BLYP predicts that MgIn2Te4 in P-42m has a lowest zone-center optical phonon frequency (negative if imaginary) of 45.84 cm^-1.

r2SCAN meta-GGA gives tetragonal VIr2Zn in P4/mmm, No. 123 (4 GPa) a lowest zone-center optical phonon frequency (negative if imaginary) of 89.80 cm^-1.

PET-MAD-S 1.6 (machine-learned potential) predicts that trigonal RaCd2As2 in P-3m1, No. 164 has a lowest zone-center optical phonon frequency (negative if imaginary) of 38.30 cm^-1.

DFT (PBEsol) gives monoclinic YIn2GaN4 in Pm, No. 6 a lowest zone-center optical phonon frequency (negative if imaginary) of 82.19 cm^-1.

DFT (PBEsol) predicts that orthorhombic Ag4ZnCuAl2 in Cmmm, No. 65 has a lowest zone-center optical phonon frequency (negative if imaginary) of 18.21 cm^-1.

PET-MAD-S 1.6 (machine-learned potential) gives Ba2Au in Cmce a lowest zone-center optical phonon frequency (negative if imaginary) of 13.62 cm^-1.

DFT (PBEsol) predicts that 2H-indium monoarsenide (-1% strain applied along the [11-20] axis) has a lowest zone-center optical phonon frequency (negative if imaginary) of 37.86 cm^-1.

DFT (PBEsol) gives rhombohedral SnPb4Ge5 in R3m, No. 160 a lowest zone-center optical phonon frequency (negative if imaginary) of 22.21 cm^-1.